Calculated properties

ordered AlP0.2As0.4Sb0.4 (Imm2)
functional: PET-OMat-S (machine-learned potential)
volume: 25.4 Å³ per atom